When trigonal Mg₃As₂ is calculated with DFT-PBE, the bulk modulus is 49 GPa. When the Ti-W-Ta compound TiWTa₂ in C2/c, monoclinic is calculated with EAM (force field), the bulk modulus is 186 GPa. We ran EAM (force field) on the Co-Pd compound Co₃Pd in P-6m2, hexagonal and found that its bulk modulus is 178 GPa. We ran SevenNet-0 (machine-learned potential) on cubic fluorite SnO₂ and found that its bulk modulus is 194 GPa. Measurements on SnO2 (P42/mnm) find a bulk modulus of 205 GPa.